Simulation summary

SrRh₂Sn₂ [I4/mmm, tetragonal] was studied in rev-vdW-DF2, where its density of states within about 0.2 eV of the Fermi level equals 0.404 states/eV per atom.

Li₂PtSn [F4̄3m, cubic] was studied in HSE06 hybrid DFT, where its density of states within about 0.2 eV of the Fermi level equals 0.287 states/eV per atom and its mean Fermi velocity equals 11.07 10⁵ m/s.

Within r2SCAN meta-GGA, ZrTiPd [P4/nmm, tetragonal] (+1.6% (001) biaxial strain, out-of-plane dimension fixed) is found to have a density of states within about 0.2 eV of the Fermi level of 0.787 states/eV per atom, an energy relative to the unstrained cell of 8.127 meV/atom and a mean in-plane stress, positive in tension of 4.471 GPa.

V₂Sn [I4/mmm, tetragonal] was studied in HSE06 hybrid DFT, where its density of states within about 0.2 eV of the Fermi level equals 0.453 states/eV per atom and its mean Fermi velocity equals 4.485 10⁵ m/s.

Within optB88-vdW, AlTaGe [P4/nmm] is found to have a density of states within about 0.2 eV of the Fermi level of 0.418 states/eV per atom.

Within GGA-PBEsol, AlBNP [Pmm2] (+2.4% uniaxial strain along [001]) is found to have a density of states within about 0.2 eV of the Fermi level of 0.188 states/eV per atom, a mean Fermi velocity of 7.848 10⁵ m/s, a Drude plasma energy (mean over directions) of 5.587 eV and a resistivity times mean free path, ρλ (mean over directions) of 14.04 10⁻¹⁶ Ω m².

Within HSE06 hybrid DFT, ordered Hf₀.₅Ti₀.₅Mo [Fm3̄m, cubic] is found to have a density of states within about 0.2 eV of the Fermi level of 1.217 states/eV per atom and a mean Fermi velocity of 5.411 10⁵ m/s.

Within r2SCAN meta-GGA, rock salt TaC (-1.5% (110) biaxial strain) is found to have a density of states within about 0.2 eV of the Fermi level of 0.293 states/eV per atom, a mean Fermi velocity of 10.05 10⁵ m/s, an energy relative to the unstrained cell of 10.53 meV/atom and a mean in-plane stress, positive in tension of -10.66 GPa.

Within TM, CuAl₃ [Pm3̄n, cubic] is found to have a density of states within about 0.2 eV of the Fermi level of 0.402 states/eV per atom.

Within MS0, Fe₂NiPd [Cmmm, orthorhombic] (using the Fe₂PtPd cell parameters) is found to have a density of states within about 0.2 eV of the Fermi level of 0.718 states/eV per atom, a mean Fermi velocity of 4.190 10⁵ m/s, a spin polarisation near the Fermi level of -59.58 % and a largest spin moment on one atom of 3.113 μB.

Within HSE06 hybrid DFT, Ge2S2SeTe [P3m1] is found to have a density of states within about 0.2 eV of the Fermi level of 0.372 states/eV per atom.

GaAl3N3As [Cm] (at 2 GPa) was studied in LAK, where its density of states within about 0.2 eV of the Fermi level equals 0.057 states/eV per atom.

TiPSe [Immm, orthorhombic] (using the ZrPSe cell parameters) was studied in optPBE-vdW, where its density of states within about 0.2 eV of the Fermi level equals 0.292 states/eV per atom.

hexagonal ZrP [P6₃/mmc, hexagonal] was studied in HSE06 hybrid DFT, where its density of states within about 0.2 eV of the Fermi level equals 0.242 states/eV per atom.

Within vdW-DF2, LaPtGa₃ [I4mm, tetragonal] is found to have a density of states within about 0.2 eV of the Fermi level of 0.514 states/eV per atom.

Within mBEEF, La₂Ge₂Se [R3̄m, rhombohedral] (4 GPa) is found to have a density of states within about 0.2 eV of the Fermi level of 0.339 states/eV per atom.

Within GGA-PBEsol, Pt₃Ir₃GeSi₂ [P6̄2m, hexagonal] is found to have a density of states within about 0.2 eV of the Fermi level of 0.641 states/eV per atom.

NbTiSi₄ [Amm2, orthorhombic] was studied in LAK, where its density of states within about 0.2 eV of the Fermi level equals 0.394 states/eV per atom.

TiPd₂Cd [P4/mmm, tetragonal] was studied in r2SCAN meta-GGA, where its density of states within about 0.2 eV of the Fermi level equals 0.720 states/eV per atom, its mean Fermi velocity equals 3.651 10⁵ m/s, its Drude plasma energy (mean over directions) equals 4.814 eV, its Drude plasma energy (in the basal plane) equals 4.801 eV, its Drude plasma energy (along c) equals 4.838 eV and its resistivity times mean free path, ρλ (mean over directions) equals 10.11 10⁻¹⁶ Ω m².

ZrPdGe [P-62m] was studied in HSE03, where its density of states within about 0.2 eV of the Fermi level equals 0.225 states/eV per atom.

Within r2SCAN+rVV10, IrPt₂Al₂ [P3̄m1, trigonal] (10 GPa) is found to have a density of states within about 0.2 eV of the Fermi level of 0.215 states/eV per atom.

BaPtBiO₆ [P312, trigonal] ([112̄0] axis strained uniaxially by -0.5%) was studied in v2-sregTM, where its density of states within about 0.2 eV of the Fermi level equals 0.874 states/eV per atom.

Within HSE06 hybrid DFT, PbGe [P3m1] is found to have a density of states within about 0.2 eV of the Fermi level of 0.334 states/eV per atom.

Within GGA-PBEsol, TaWAl [Fmm2, orthorhombic] is found to have a density of states within about 0.2 eV of the Fermi level of 0.453 states/eV per atom, a shear modulus (Hill average) of 100.3 GPa, a Young's modulus (Hill average) of 258.2 GPa, a Poisson's ratio (Hill average) of 0.287, a longitudinal speed of sound in a polycrystal of 5.009 km/s and a transverse speed of sound in a polycrystal of 2.739 km/s.

PtGe [P213] was studied in HISS (remark: doubtful), where its density of states within about 0.2 eV of the Fermi level equals 0.267 states/eV per atom.

Within DFT-LDA, InLa2 [I4/mmm] is found to have a density of states within about 0.2 eV of the Fermi level of 1.050 states/eV per atom and a mean Fermi velocity of 3.847 10⁵ m/s.

CaRhGeSi₂ [I4mm, tetragonal] was studied in r2SCAN+SOC, where its density of states within about 0.2 eV of the Fermi level equals 0.358 states/eV per atom.

Within r2SCAN+SOC, VTe2 [P-3m1] (on the lattice of SnTe2) is found to have a density of states within about 0.2 eV of the Fermi level of 0.718 states/eV per atom, a largest spin moment on one atom of 2.078 μB and a largest orbital moment on one atom, in size of 0.028 μB.

Within HSEsol, Zr₃Rh₂PdAl₃ [P6̄2m, hexagonal] is found to have a density of states within about 0.2 eV of the Fermi level of 0.393 states/eV per atom.

BaHfBi₂ [R3̄m, rhombohedral] (+1% (0001) biaxial strain) was studied in r2SCAN meta-GGA, where its density of states within about 0.2 eV of the Fermi level equals 0.178 states/eV per atom, its mean Fermi velocity equals 5.331 10⁵ m/s, its energy relative to the unstrained cell equals 1.463 meV/atom and its mean in-plane stress, positive in tension equals 0.695 GPa.

Within r2SCAN meta-GGA, InAl3N2As2 [P3m1] (at 5 GPa) is found to have a density of states within about 0.2 eV of the Fermi level of 0.053 states/eV per atom.

Within r2SCAN meta-GGA, PbGe₃Si [Imm2, orthorhombic] ([010] axis strained uniaxially by +3%) is found to have a density of states within about 0.2 eV of the Fermi level of 0.072 states/eV per atom, an energy relative to the unstrained cell of 5.990 meV/atom and a uniaxial stress, positive in tension of 2.505 GPa.